DFT results

formula	space group	method	result
C11H14O8	P21	r²SCAN+rVV10	energy separation between the two highest valence bands 0.00 eV
monoclinic Al₄SnSe₇	No. 7	r²SCAN+rVV10	B/G ratio 1.84; longitudinal wave speed c_L 3.71 km/s; transverse wave speed c_T 2.08 km/s; Debye-averaged speed of sound 2.32 km/s; Debye temp. 232 K; lower limit of lattice thermal conductivity 0.49 W/m·K